In the lab, TiO2 (rutile, P42/mnm) shows a formation enthalpy of -912.7 kJ/mol, or -3.153 eV/atom (298 K). r2SCAN+rVV10 gives TiO$_{2}$ (space group Pn$\bar{3}$m) a formation energy of -3.1 eV per atom.
r²SCAN gives ordered Sn$_{0.75}$Ge$_{0.25}$As (space group Pm$\bar{3}$m) a formation energy of 0.0 eV per atom.
r²SCAN gives Al$_{3}$BeCo (space group Cmcm) a formation energy of -0.3 eV per atom.
r²SCAN predicts that WB$_{2}$ (space group Pmmn) has a formation energy of -0.4 eV per atom.
r²SCAN predicts that La12Rh6Bi (space group Im-3) has a formation energy of -0.7 eV per atom.
r²SCAN gives ZrSc$_{3}$C$_{3}$O (space group R$\bar{3}$m) a formation energy of -1.3 eV per atom.
r2SCAN+rVV10 predicts that Zn$_{3}$Ta (space group Pm$\bar{3}$m) has a formation energy of -0.1 eV per atom.
r²SCAN predicts that Ta$_{3}$C$_{2}$ (space group R$\bar{3}$c) has a formation energy of -0.6 eV per atom.
r²SCAN predicts that Ba8SrCaTi2Nb4O24 (space group R-3m) has a formation energy of -3.3 eV per atom.
r2SCAN+rVV10 gives TaK$_{3}$O$_{4}$ (space group P2/c) a formation energy of -2.5 eV per atom.
r2SCAN+U predicts that CsCoGe2O6 (space group P-31m) has a formation energy of -1.8 eV per atom.
r²SCAN predicts that Os3B (space group R-3c) has a formation energy of 0.4 eV per atom.
r2SCAN+U predicts that VCo$_{2}$LiO$_{6}$ (space group Cmc2$_{1}$) has a formation energy of -1.7 eV per atom.
HSE06+D3 gives InRbI$_{2}$ (space group Pnma) a formation energy of -1.1 eV per atom.
r²SCAN gives InRhMg (space group P$\bar{6}$2m) a formation energy of -0.4 eV per atom.
r²SCAN predicts that DyCoO3 (space group R-3c) has a formation energy of -2.6 eV per atom.